Calculated properties

HfZrV<sub>2</sub>C<sub>3</sub>N [P2/m] | r2SCAN meta-GGA (remark: doubtful: the cells may differ in a second way, such as a distortion that only some of them made, so their differences needn't come from the stated change) | electronic density of states near the Fermi level (within about 0.4 eV) 0.392 states/eV per atom | mixing energy relative to Hf<sub>2</sub>V<sub>2</sub>C<sub>3</sub>N and Zr<sub>2</sub>V<sub>2</sub>C<sub>3</sub>N in the R-3m structure 1.194 meV/atom
AuAgCuIn [P3m1] | DFT (PBEsol) (remark: without LO-TO splitting) | highest-frequency Γ mode without LO–TO splitting 204 1/cm